Within r²SCAN, a (0 0 1) slab of Zr4TiC5 (I4/mmm, no. 139) (11.5 Å thick layer) is found to have a work function of 4.08 eV.
A (11-20) slab of Au2SnSb (R3m, no. 160) (4.1 Å thick layer) was studied in HSE, where its work function equals 4.68 eV.
A (1 1 0) slab of InNiSb (F-43m, no. 216) (8.7 Å thick layer) was studied in GGA-PBEsol, where its work function equals 4.42 eV.
A (1 0 0) slab of YPt5Al2 (I4/mmm, no. 139) (8.1 Å thick layer) was studied in GGA-PBEsol, where its work function equals 4.49 eV.
The (001) surface of Ta4In (I4/m) (5.2 Å film) was studied in r²SCAN, where its work function equals 3.69 eV.
Within HSE, a (11-20) slab of Hf2VCN2 (P3m1, no. 156) (4.7 Å thick layer) is found to have a work function of 3.12 eV.
A (0 0 1) slab of NbV2Ga2 (C2/m, no. 12) (4.8 Å thick layer) was studied in GGA-PBEsol, where its work function equals 3.57 eV.
Within AM05, the (10-10) surface of CaPtSn (P-62m) (19.1 Å film) is found to have a work function of 2.43 eV.
A (1 0 0) slab of Ti2VGe2 (P4/mbm, no. 127) (6.5 Å thick layer) was studied in BEEF-vdW, where its work function equals 4.21 eV.
A (0 1 0) slab of Nb5TiC6 (C2/m, no. 12) (4.7 Å thick layer) was studied in BEEF-vdW, where its work function equals 4.24 eV.
Within r²SCAN, a sheet of TiSbSe4 is found to have a work function of 5.73 eV.
Within GGA-PBEsol, a (110)-oriented film of Ru3Ir2NiAl2 (≈8-Å-thick layer with the outermost Al substituted by Ga, indices in the ordered crystal's lattice basis) is found to have a work function of 5.10 eV.